DFT results

Crystal; Symmetry; System; Method; Remark; Result
CuHg2AlSe4 (103); I-4; -; r²SCAN+rVV10; -; γ_surf 0.51 J/m²
Pt3AsTe5 (0001); P31m; -; r²SCAN; -; r2SCAN-calculated energy of nondissociative adsorption of H2S -0.10 eV
CaTa2O4; Pmm2; -; r²SCAN; -; atomic volume 12.4 Å^3/atom
Bi2Zr2O7; Fd-3m; -; r²SCAN; -; E_form -2.55 eV atom⁻¹
Sr4MgV3O13; P2_1/m; -; r²SCAN+U; -; "maximum local magnetic moment 0.81 μB; magnetization 0.00 T; energetic preference for ferromagnetism over the lowest-lying alternative ordering -2 meV per magnetic atom"
rock-salt tantalum(IV) carbide (100); -; -; RPBE; on (100), O next to Ta, H to C and Ta; "activation barrier Ea for dissociating gaseous H2O on the surface, calculated with the RPBE functional 0.36 eV; activation barrier Ea for H2O(ads) dissociation calculated with the RPBE functional 0.63 eV; ETS for H2O dissociation in RPBE 0.36 eV"
La12Pd24Zn8Ga; Pm-3m; -; r²SCAN; -; magnetization M 0.00 Bohr magnetons per atom
RbNa6Zn8InF24; R3; -; HSE06; -; calculated Eg^SOC 4.35 eV
(NH4)3KSn4F12 (010); P1; -; r²SCAN; -; γ_surf 0.14 J/m²
HgZn2Te3; Imm2; -; r²SCAN+rVV10; -; "density 6.57 g/cm^3; energy relative to the most stable decomposition products 5 meV/atom; cohesive energy per atom 2.34 eV atom⁻¹"
lead aluminate (PbAl2O4); Cmcm; -; r²SCAN; with spin-orbit coupling; energy relative to the most stable decomposition products 60 meV/atom
TlMg11Se4S8; P1; -; r²SCANh; -; "calculated minimum direct energy gap 1.04 eV; calculated Eg^SOC 0.92 eV; density 2.96 g/cm^3; energy relative to the most stable decomposition products 75 meV/atom"
Mg8Hg7TcTe16; R3m; -; r²SCAN+rVV10; -; magnetization M 0.00 Bohr magnetons per atom
TlYO2; R-3m; -; r²SCAN+rVV10; -; "density 8.11 g/cm^3; energy relative to the most stable decomposition products 92 meV/atom; cohesive energy per atom 5.71 eV atom⁻¹"
SrCu2Al3; P6/mmm; (10-10) surface; r²SCAN; -; γ_surf 1.09 J/m²
TiAu12; Im-3; -; r²SCAN; -; "density 17.30 g/cm^3; energy relative to the most stable decomposition products 39 meV/atom; cohesive energy per atom 3.57 eV atom⁻¹; total DOS at the Fermi energy 0.49 per eV per atom"
Ca4IrGa12 (211); Im-3m; -; r²SCAN; -; γ_surf 0.83 J/m²
BaCu2Si (0001); P6_3/mmc; -; r²SCAN; -; WF 2.20 eV
TlAlO2; R32; -; r²SCAN; -; "shear modulus 42 GPa; modulus of elasticity in tension 107 GPa"
Ta4CN3 (010); C2; -; r²SCAN; -; γ_surf 3.09 J/m²
InGa3Te4; Pm; -; r²SCAN+rVV10; -; incompressibility 23 GPa
CuBeAlO4; Pnma; -; r²SCAN+U; -; "density 4.58 g/cm^3; energy relative to the most stable decomposition products 63 meV/atom"
Tl5Cu4Sc10Se4S16; P2/m; -; r²SCAN+rVV10; -; "density 5.03 g/cm^3; energy relative to the most stable decomposition products 27 meV/atom; cohesive energy per atom 4.88 eV atom⁻¹; total DOS at the Fermi energy 0.13 per eV per atom"
NaReO3 (100); P2_1/m; -; r²SCAN; -; γ_surf 0.54 J/m²